Computed values

We ran GGA-PBEsol on CoIr5Ni3 [P31m] and found that its density of states within about 0.4 eV of the Fermi energy is 1.397 states/eV per atom, its spin polarization near the Fermi level is -9.94 %, its polycrystalline shear modulus in the Voigt-Reuss-Hill approximation is 168.1 GPa, its Young's modulus (Voigt–Reuss–Hill average) is 425.9 GPa, its frequency of the highest optical mode at Γ in the computed cell is 267.6 cm⁻¹ and its largest single-site spin moment (m_max) is 0.780 Bohr magnetons.

When ZrAg5 [P4/mmm] is calculated with rev-vdW-DF2, the density of states within about 0.4 eV of the Fermi energy is 0.511 states/eV per atom.